Crystal; Space group; Method; Alloy formation enthalpy from the P-43m parent compounds Mg4Hf4Cu3AgIn4 and Mg4Zr4Cu3AgIn4 [meV per atom]
Mg4Hf2Zr2Cu3AgIn4; Cmm2; PBEsol; -1.82
Mg4Hf3ZrCu3AgIn4; R3m; r²SCAN; -1.28